{"compound": "Pt", "space_group": "Fm-3m", "system": "Co solute atom at the (111) surface, vicinal (332) face without reconstruction, 12.8 Å terraces separated by close-packed B ledges (triangular microfacets), one ledge-attached Co adatom per 8.3 Å of ledge", "method": "PBEsol", "remark": "converged only to about 0.04 eV", "work function change relative to the clean surface [eV]": -0.15}
{"compound": "W", "space_group": "Im-3m", "system": "Mo solute atom at the (110) surface, one terrace-adsorbed Mo atom per 8.2 Å of ledge, on an unreconstructed vicinal (5 4 -1) face with ledges along [1-11] and terraces 11.6 Å across", "method": "PBEsol", "remark": "converged only to about 0.04 eV", "work function change relative to the clean surface [eV]": -0.45}